DFT results

crystal; case; functional; remark; result
phosphosilicate glass (PSG) with P:Si = 1:8 (Si32P4O74 model); reaction P=O + HCl → P(Cl)-OH of one molecule with one P=O bond, avg. over 3 typical bond sites; PBE0-D3(BJ) on r2SCAN+rVV10 geometries; "barely checked against measurements; the glass is a bond-switching model; probably about 0.2 eV too low, to judge by coupled cluster on molecules; many such bonds gave no path"; "energy of the transition state with respect to the separated reactants (free molecule and glass) 1.29 eV; ΔE‡ relative to the molecule's lowest minimum beside the bond 1.51 eV"
amorphous GeS2; reaction S-S + CH3OH → S-OCH3 + H-S of one molecule with one S-S bond, at one 2.05 Å bond picked as typical, with the attacked S bonded to 1 S and 1 Ge, and the leaving S to 1 S and 1 Ge at an angle of 93° to the bond; r2SCAN+rVV10; "barely checked against measurements; a learned potential made the glass; probably about 0.2 eV too low, to judge by coupled cluster on molecules; the highest of 2 saddles"; "energy of the transition state with respect to the separated reactants (free molecule and glass) 2.14 eV; ΔE‡ relative to the molecule's lowest minimum beside the bond 2.48 eV"
vitreous GeSe2; reaction Se-Se + CH3OH → Se-OCH3 + H-Se of one molecule with one Se-Se bond, avg. over 3 typical bond sites; r2SCAN+rVV10; "barely checked against measurements; a learned potential made the glass; probably about 0.2 eV too low, to judge by coupled cluster on molecules; at some sites it includes a lasting rearrangement of the glass"; energy of the transition state with respect to the separated reactants (free molecule and glass) 1.96 eV
α-cristobalite SiO2(101) surface with 4.9 NH2 groups per nm²; etch step (*O)3Si(NH2) + HCl(g) → (*O)3SiCl + NH3(g) (HCl replacing NH2), 1.63 nm² supercell; RPBE//r2SCAN+rVV10; "r2SCAN+rVV10 missed its lab check on barriers; a higher saddle may lie on the way; a lower path may exist; the saddle covers only a later part of the step; the surface is metastable, as it has a lower form"; ΔE‡ measured from the separated reactants 0.97 eV